Calculated properties

According to r2SCAN, Ta5VSi4 [No. 83] has a density of 11.63 g/cm^3, a mean nearest-neighbour distance of 2.503 Å, a cell length a of 6.577 Å, a unit-cell parameter c of 3.526 Å and an average nearest-neighbor distance at the 4-coordinate V site of 2.538 Å.
At the PBEsol level, AgCuPS4 [No. 82] ((001)-plane biaxial strain: -1.5%) shows an average DOS within approximately ±0.2 eV of the Fermi level of 0.746 states/eV per atom, an E(ε) − E(0) of 1.315 meV/atom and a mean in-plane stress σ_∥ (positive = tensile) of -0.475 GPa.
According to PBEsol, Cr3Hf2Ta3C8 [P2/m] (+4.5% uniaxial strain along [001]) (remark: doubtful) has an average DOS within approximately ±0.4 eV of the Fermi level of 0.516 states/eV per atom, a spin polarisation near the Fermi level of 33.47 % and an E(ε) − E(0) of 27.48 meV/atom.
According to HSE06+D3(BJ), Hf2TiTe6 [C2/m] (remark: doubtful: it includes the strain energy of another functional's geometry) has an E_f of -0.90 eV/atom.